DFT results

At the DFT-HSE06 level, Zn<sub>2</sub>CaRb<sub>2</sub>Se<sub>2</sub>S<sub>2</sub> [Cm, No. 8] (remark: doubtful) shows a directionally averaged hole effective mass (harmonic mean) of 0.862 m_0.
According to DFT-r2SCAN, Fr5BrClI3 [Cm] (remark: doubtful) has a directionally averaged hole effective mass (harmonic mean) of 1.825 m_0.
According to DFT-PBEsol, HgBe<sub>3</sub>Te<sub>2</sub>S<sub>2</sub> [Cmm2, No. 35] has a directionally averaged hole effective mass (harmonic mean) of 0.228 m_0, a G<sub>Hill</sub> of 31.68 GPa, a modulus of elasticity (Hill average) of 81.89 GPa, a Γ-point frequency of the computational cell's topmost phonon branch of 529.7 1/cm, a mixing enthalpy with respect to P-43m Be<sub>3</sub>HgTe<sub>4</sub> and P-43m Be<sub>3</sub>HgS<sub>4</sub> of 72.17 meV/atom and a Voigt-Reuss-Hill Poisson ratio ν<sub>VRH</sub> of 0.292.
At the r²SCAN+D3(BJ) level, LiNa<sub>2</sub>PSe<sub>4</sub> [I-4, No. 82] shows a directionally averaged hole effective mass (harmonic mean) of 0.970 m_0.
According to r²SCAN-L, ordered Rb<sub>0.5</sub>K<sub>0.5</sub>HI<sub>2</sub> [I422, No. 97] (remark: doubtful) has a directionally averaged hole effective mass (harmonic mean) of 0.889 m_0.
At the DFT (LDA) level, Ba4Au2S4BrCl [P2/m] (remark: doubtful: the cells may differ in a second way, such as a distortion that only some of them made, so their differences needn't come from the stated change) shows a directionally averaged hole effective mass (harmonic mean) of 1.040 m_0.
At the vdW-DF-cx level, InSO3H [P-1] shows a directionally averaged hole effective mass (harmonic mean) of 1.927 m_0.
At the SCAN level, ordered GaP<sub>0.25</sub>As<sub>0.5</sub>Sb<sub>0.25</sub> [I-4, No. 82] shows a directionally averaged hole effective mass (harmonic mean) of 0.097 m_0.